First-principles data

Crystal  Case  Method  DOS near E<sub>F</sub> (about ±0.2 eV) [states/eV per atom]
yuanjiangite (AuSn)  (10-10) face, film 11.3 angstroms in thickness  r2SCAN  0.478